Simulation summary

- hexagonal Nb₄AlC₃ (P6₃/mmc): r²SCAN bulk modulus B0 226 GPa
- tetragonal KTbTe₄ (P4/nbm): r²SCAN formation energy per atom -1.11 eV per atom
- CaLaMnNbO6 (P21), temperature: 300: r²SCAN+U (remark: without scattering by spins) lattice thermal conductivity along the most conductive direction at room temperature (BTE, r2SCAN+U) 2.66 W/mK, r2SCAN+U BTE mean phonon thermal conductivity at room temperature neglecting phonon-isotope scattering 2.48 W/mK, r2SCAN+U phonon thermal conductivity in the a direction at room temperature from Boltzmann transport theory 2.64 W/mK, lattice thermal conductivity along the b axis at room temperature (BTE, r2SCAN+U) 2.41 W/mK, c-axis lattice thermal conductivity at room temperature from the Boltzmann transport equation with r2SCAN+U 2.38 W/mK
- orthorhombic KSrP (Pnma): r²SCAN lattice thermal conductivity along the most conductive direction at room temperature (BTE, r2SCAN) 2.12 W/mK